Zn2SnSb2I2 (space group P-4m2) | r2SCAN+rVV10 | magnetization M 0.00 μB per atom
TeSe2 (space group C2) | r2SCAN+rVV10 | r2SCAN phonon thermal conductivity in the a direction at room temperature from Boltzmann transport theory 1.11 W m⁻¹ K⁻¹ | κL along b at room temperature (r2SCAN, phonon BTE) 1.57 W m⁻¹ K⁻¹ | c-axis lattice thermal conductivity at room temperature from the Boltzmann transport equation with r2SCAN 3.66 W m⁻¹ K⁻¹ | mean free path above which phonons carry half of the heat at room temperature (Boltzmann transport, r²SCAN) 16.9 nm | direction-averaged phonon thermal conductivity of the isotopically pure crystal at room temperature from the Boltzmann transport equation with r2SCAN 2.14 W m⁻¹ K⁻¹ | relative weight of four-phonon processes in the scattering of heat-conducting phonons at room temperature (r2SCAN Boltzmann transport) 7.9 %
ordered CsHg0.75Zn0.25InTe3(11-1) surface (space group C2/c) | DFT-r2SCAN (remark: may be polar) | surface energy γ 0.26 J/m2
Te7S (space group P3221), (11-20) surface | r2SCAN+rVV10 | surface energy γ 0.23 J/m2